Crystal; Symmetry; Case; Theory; Remark; Result
cubic intermetallic NbAg7; Fm-3m; -; r2SCAN; -; "calculated density 10.05 g cm⁻³; mean nearest-neighbour distance 2.915 Å; unit-cell parameter a 8.244 Å; mean distance d_avg of the 12 nearest atoms from the Ag site 2.915 Å"
monoclinic C2H8FN4O4P; Cc; -1% uniaxial deformation along [001]; r2SCAN+D3(BJ); -; calculated smallest direct gap 5.585 eV
NbSn2Se6; C2/m; on the lattice of NbSn2S6; PBEsol; -; calculated band-gap energy 0.0 eV
rhombohedral Sn3CdS2Se2; R-3m; -; r2SCAN; doubtful: the gap is so narrow that the bands may be inverted; electron band mass 0.25 m0
tetragonal intermetallic CeY2In3; P4/mmm; -; HISS; -; "DOS within ~0.2 eV of EF 0.441 states/eV per atom; spin polarization around the Fermi energy 10.24 %; max. atomic spin moment ms 1.216 Bohr magnetons"
orthorhombic intermetallic Au5Al3; Cmmm; -; LDA; -; DOS within ~0.2 eV of EF 0.251 states/eV per atom
trigonal lithium thorium arsenide (Li2ThAs2); P-3m1; -; r2SCAN; -; cell volume per atom 22 Å³/atom
monoclinic Na2VS2F; C2/m; -; PBEsol; -; "shortest center-to-vertex distance in the F coordination polyhedron 2.359 Å; maximum first-shell F–neighbour separation r_max 2.364 Å"
monoclinic In3Ga3Se4Te2; Cm; -; PET-MAD-S 1.6+D3(BJ) (machine-learned potential); -; lowest zone-center optical phonon frequency (negative if imaginary) 40.61 cm⁻¹
rhombohedral C6H18Cr2N12; R-3; +1.6% uniaxial deformation along [1-100]; r2SCAN+rVV10; -; "max. atomic spin moment ms 2.697 Bohr magnetons; strain energy 0.198 meV per atom; uniaxial stress (tension positive) 0.418 GPa"
cubic Ba4AsS3; Pm-3m; (111) in-plane biaxial strain of +3.6%; PBEsol; -; cell volume per atom 34 Å³/atom
Pd8TeSe; C2; +1% biaxial strain in the (001) plane; r2SCAN; -; "maximum first-shell Se–neighbour separation r_max 2.626 Å; relative change in the (001) interplanar spacing -1.649 %"
tetragonal Eu2STe; P4/mmm; -; HSE06; -; calculated band-gap energy 0.0 eV
monoclinic nickel silver bromide (NiAgBr6); C2/m; -; rev-vdW-DF2; -; cell volume per atom 27 Å³/atom
tetragonal calcium iridium lithium silicide (Ca2Ir4LiSi3); P-4m2; -; AM05; -; DOS within ~0.2 eV of EF 0.341 states/eV per atom
triclinic C20H18F2N2O4; P-1; P = 0.5 GPa; HSE06+D3(BJ); doubtful: the cell isn't fully relaxed; calculated smallest direct gap 2.258 eV